At the WC level, HfRh6Ga (space group P4/mmm) shows a density of states within about 0.2 eV of the Fermi energy of 0.843 states/eV per atom.
According to SevenNet-0 (machine-learned potential), PbCd<sub>5</sub>Te<sub>6</sub> (space group R3) has a B<sub>0</sub> of 33 GPa.
According to BEEF-vdW, Ti4C2GeZn (space group P-6m2) has a formation energy of -0.69 eV/atom.
According to DFT (r2SCAN), CaMg<sub>5</sub>Bi<sub>4</sub> (space group P-3m1) (remark: without LO-TO splitting) has a top zone-centre optical mode of 240 1/cm.
According to vdW-DF-cx, La<sub>2</sub>CdO<sub>2</sub> (space group I4/mmm) has a minimum optical phonon frequency ω<sub>min</sub> at the Γ point (imaginary modes negative) of 84.89 1/cm.
According to DSH, BaCa<sub>3</sub>S<sub>4</sub> (space group P4/mmm) (under an applied pressure of 2 GPa) has a theoretical smallest direct gap of 3.908 eV.
According to DFT (PBEsol), CoNiTe<sub>2</sub>O<sub>2</sub> (space group P4mm) (-1.2% isotropic strain within the (001) plane) has a minimum optical phonon frequency ω<sub>min</sub> at the Γ point (imaginary modes negative) of 44.00 1/cm.
According to MS-B86bl, PbFeO<sub>3</sub> (space group Pm-3m) has a magnetic moment per atom of 0.73 Bohr magnetons per atom.
According to PBEsol+SOC, KDyTe2 (space group R-3m, no. 166) has a magnetic moment per atom of 1.20 Bohr magnetons per atom.
According to hybrid DFT (HSE06), Cd4HgZnTe6 (space group P3m1) has a cell volume per atom of 34.3 Å³ per atom.
According to DFT (PBEsol), YSbO<sub>3</sub> (space group R3m) has a cell volume per atom of 17.4 Å³ per atom.
At the DFT (PBEsol) level, InGaAlSb<sub>3</sub> (space group Pmm2) shows a minimum optical phonon frequency ω<sub>min</sub> at the Γ point (imaginary modes negative) of 34.91 1/cm, a lattice thermal conductivity at room temperature, averaged over x, y and z of 11.67 W m-1 K-1 and an average lattice thermal conductivity of the isotopically pure crystal at room temperature of 11.75 W m-1 K-1.